DFT results

gaseous LuOF, name: fluorooxolutetium
functional: ωB97X-D3(BJ)
d(Lu–O): 1.798 angstrom
d(Lu–F): 1.991 angstrom
fluorine–lutetium–oxygen angle: 115 degrees

gaseous Lu(OH)3
functional: PBE0-D3(BJ)
Lu-O bond length (central atom to ligand): 1.988 angstrom
IAO net atomic charge on the central lutetium atom: 1.42 e
Q_Bader of the central Lu: 2.26 e